Simulation summary

| compound | system | method | remark | work function of the surface without the monolayer [eV] |
|---|---|---|---|---|
| bare Al(111) | ordered monolayer of the amine C12H27N (R-NH2 → RNH2*, R = dodecyl), 4.84 molecules per nm², 1 per cell | optB88-vdW on rev-vdW-DF2 geometries | not checked against measurements; noisy by about 0.05 eV | 4.26 |